{"formula": "Ruddlesden-Popper Ba₂ZrS₄", "xc": "revPBE+D3", "volume per atom [Å3/atom]": 27.2}
{"formula": "312 MAX phase Ti₃GeC₂", "xc": "RPBE", "volume per atom [Å3/atom]": 12.6}
{"formula": "zinc-blende BeS", "sg": "F-43m", "xc": "RPBE", "volume per atom [Å3/atom]": 14.9}
{"formula": "A15 Nb3Al", "sg": "Pm-3n", "xc": "PBE+D3", "volume per atom [Å3/atom]": 16.9}